Computed values

LDA predicts that trigonal AlPSnS (space group P3m1) has a bulk modulus B of 34 GPa.

GGA-PBEsol predicts that KBaSeCl (space group P4/mmm) has a bulk modulus B of 30 GPa.

GGA-PBEsol predicts that LiAgSO4 (space group I-4) has a bulk modulus B of 49 GPa.

PET-MAD-S 1.6 (machine-learned potential) gives monoclinic K2Cs2RbF5 (space group C2/m) a bulk modulus B of 28 GPa.

PET-OMat-S (machine-learned potential) predicts that monoclinic Ge3Pb3C2 (space group Cm) has a bulk modulus B of 45 GPa.

GFN1-xTB (tight binding) predicts that trigonal AlGa5In2P8 (space group P3m1) has a bulk modulus B of 71 GPa.

GGA-PBEsol predicts that triclinic In2Bi2S3O3 (space group P1) has a bulk modulus B of 65 GPa.

GGA-PBEsol predicts that K2O (space group Pnma) has a bulk modulus B of 26 GPa.

GGA-PBEsol predicts that hexagonal Sc2Te (space group P63mc) has a bulk modulus B of 60 GPa.

EAM (force field) predicts that cubic PdFe4Ti (space group F-43m) has a bulk modulus B of 192 GPa.

PET-MAD-S 1.6+D3(BJ) (machine-learned potential) gives rhombohedral ScNaSeTe (space group R3m) a bulk modulus B of 42 GPa.

GGA-PBEsol gives tetragonal AgNbHf2 (space group P4/mmm) a bulk modulus B of 128 GPa.

PET-OMAD-S (machine-learned potential) predicts that trigonal GaSrAs (space group P3m1) has a bulk modulus B of 43 GPa.

HSE gives tetragonal Rh2RuTa (space group P4/mmm) a bulk modulus B of 302 GPa.

SevenNet-0 (machine-learned potential) predicts that cubic GaCo4Ti (space group F-43m) has a bulk modulus B of 163 GPa.

GGA-PBEsol gives monoclinic YSc2N3 (space group P21/m) a bulk modulus B of 193 GPa.

GGA-PBEsol predicts that orthorhombic NiPtSr (space group Imma) has a bulk modulus B of 113 GPa.

GGA-PBEsol gives orthorhombic Al2Sc3N5 (space group Immm) a bulk modulus B of 227 GPa.

EAM (force field) predicts that cubic Co4CuTa (space group F-43m) has a bulk modulus B of 169 GPa.

GGA-PBEsol gives B7N6P (space group R3m) a bulk modulus B of 321 GPa.

MACE-MPA-0 (machine-learned potential) gives tetragonal RuCrVTa (space group P4mm) a bulk modulus B of 252 GPa.

GGA-PBEsol gives La6InAgZn4 (space group I4/mmm) a bulk modulus B of 53 GPa.

GGA-PBEsol predicts that monoclinic Ir3RuNi2Sc6 (space group C2/m) (remark: doubtful: it relaxed to a cell whose proportions differ from the given one's by over 8%) has a bulk modulus B of 157 GPa.

GGA-PBEsol gives InGa3AlN5 (space group R3m) a bulk modulus B of 175 GPa.